Simulation summary

Q: What does DFT-PBEsol give for a (10$\bar{1}$0) slab of CoNi (R$\bar{3}$m) (4.9 Å slab)?
A: The calculated band gap is 0.00 eV.

Task: estimate the PW91 result for CoNiAl$_{2}$ (P2$_{1}$).
Answer: calculated band gap 0.00 eV

Task: estimate the DFT-PBE result for Sn$_{2}$SiGeO$_{8}$ (Cmmm).
Answer: calculated band gap 1.14 eV

Task: estimate the DFT-PBEsol result for a (100) slab of HfZrTi$_{4}$N$_{6}$ (C2/m) (4.6 Å slab).
Answer: calculated band gap 0.00 eV

Q: What does LAK give for defect chalcopyrite CdGa2Se4 (I-4)?
A: The calculated band gap is 2.11 eV.
As measured, it has a band gap of 2.43 eV (defect chalcopyrite, 298 K).

Q: What does HSE06@PBE give for Mo$_{3}$SSe$_{3}$Te$_{2}$ (Cm)?
A: The calculated band gap is 1.17 eV.

Q: What does DFT-r2SCAN give for the (001) surface of Fe4B3 (C2/c) (11.2 Å film)?
A: The calculated band gap is 0.00 eV.

Q: What does DFT-PBE give for a (11$\bar{2}$0) slab of BaMg$_{2}$P$_{2}$ (P$\bar{3}$m1) (11.0 Å slab)?
A: The calculated band gap is 1.20 eV.